{"formula": "silicon (100) surface in the 2×1 reconstruction with one hydrogen atom at each end of every dimer", "case": "etch step (*Si)2(*SiH)SiH + H2O2(g) → (*Si)(*SiH)SiH(OH) + *Si(OH) (H2O2 breaking the Si-Si back bond; doped with P; P in place of a subsurface Si, two bonds from the site), 1.18 nm² surface cell", "xc": "rev-vdW-DF2//r2SCAN+rVV10", "remark": "not checked against measurements; a state is metallic, and so sensitive to the k-mesh", "adsorption energy before reaction (negative if bound) [eV]": -0.30}
{"formula": "β-Si3N4(0001) with 6.0 NH2 and 6.0 NH per nm²", "case": "reaction N-TaCl4* + N2H4 → N-TaCl3(NHNH2)* + HCl (co-reactant's ligand exchange; following N-H* + TaCl5 → N-TaCl4* + HCl; the grafted Ta is bonded to one N of the surface; one surface proton has also moved), 1.50 nm² cell", "xc": "HSE06-D3(BJ)//r2SCAN+rVV10 with a ωB97M-V cluster correction", "remark": "not checked against measurements", "adsorption energy before reaction (negative if bound) [eV]": -0.99}